Simulation summary

- Ti4AuC2Sb (P-6m2): DFT (PBEsol) density of states within about 0.4 eV of the Fermi energy 0.646 states/eV per atom